DFT results

| Compound | Case | Functional | Remark | Thermochemical threshold energy at 0 K [eV] |
|---|---|---|---|---|
| electron-impact fragmentation of CuCl(PF3) gas into the anion CuCl⁻ and the cation PF3⁺ | - | r2SCAN-D4//ωB97X-D3(BJ) | not checked against measurements | 11.44 |
| the gas-phase dissociative ionization e⁻ + TiCp(OH) → TiCp + OH⁺ + 2 e⁻ | - | r2SCAN-D4//ωB97X-D3(BJ) | not checked against measurements; a ground state's spin is unsure | 18.45 |
| gas-phase dissociative electron attachment e⁻ + Mg(iPr)Cl → Mg(iPr) + Cl⁻ | - | ωB97M-V//ωB97X-D3(BJ) | not checked against measurements | 1.30 |
| the gas-phase dissociative ionization e⁻ + WOF4(AsH3) → WOF3(AsH3) + F⁺ + 2 e⁻ | - | B2GP-PLYP-D3(BJ)//ωB97X-D3(BJ) | not checked against measurements | 22.53 |
| dissociative electron capture by gaseous CF2Cl2 to give CF2Cl⁻ and atomic chlorine | - | CCSD(T)//ωB97X-D3(BJ) | not checked against measurements | 1.40 |
| the gas-phase dissociative ionization e⁻ + AsH2(NHtBu) → AsH(NHtBu)⁺ + H + 2 e⁻ | - | CCSD(T)//ωB97X-D3(BJ) | not checked against measurements | 9.53 |
| the gas-phase dissociative ionization e⁻ + PCl2(SMe) → PCl(SMe) + Cl⁺ + 2 e⁻ | - | PBE0-D3(BJ)//ωB97X-D3(BJ) | not checked against measurements | 16.26 |
| the gas-phase dissociative ionization e⁻ + IrMeCl → IrMe⁺ + Cl + 2 e⁻ | - | PBE0-D3(BJ)//ωB97X-D3(BJ) | not checked against measurements; a ground state's spin is unsure | 11.62 |
| dissociative electron capture by gaseous ZrF(OH) to give Zr(OH)⁻ and atomic fluorine | - | ωB97M-V//ωB97X-D3(BJ) | not checked against measurements; a ground state's spin is unsure | 6.14 |
| gas-phase dissociative ionization e⁻ + Nb(NtBu)H3 → Nb(NtBu)H2⁺ (rearranged) + H + 2 e⁻ | - | r2SCAN-D4//ωB97X-D3(BJ) | not checked against measurements; a ground state's spin is unsure | 9.99 |
| the gas-phase ion-pair formation e⁻ + SeOF → SeO⁺ + F⁻ + e⁻ | - | r2SCAN-D4//ωB97X-D3(BJ) | not checked against measurements | 10.34 |
| gas-phase dissociative ionization e⁻ + CuH(dmap) → Cu(dmap) + H⁺ + 2 e⁻ | dmap: 1-dimethylamino-2-propoxo | PBE0-D3(BJ)//ωB97X-D3(BJ) | not checked against measurements | 16.01 |
| dissociative electron attachment to gas-phase PtBr(CO)2 yielding Br⁻ and Pt(CO)2 | - | B2GP-PLYP-D3(BJ)//ωB97X-D3(BJ) | not checked against measurements | -1.72 |
| gas-phase dissociative ionization e⁻ + SnMe3(NMe2) → SnMe2(NMe2) + CH3⁺ + 2 e⁻ | - | B2GP-PLYP-D3(BJ)//ωB97X-D3(BJ) | not checked against measurements | 12.52 |
| gas-phase EI fragmentation CFCl2 + e⁻ → [CCl2]⁺ + F + 2e⁻ | - | ωB97M-V//ωB97X-D3(BJ) | not checked against measurements | 13.31 |
| gas-phase dissociative ionization e⁻ + SiMe2(NMe2)2 → SiMe2(NMe2)⁺ + NMe2 + 2 e⁻ | - | PBE0-D3(BJ)//ωB97X-D3(BJ) | not checked against measurements | 9.36 |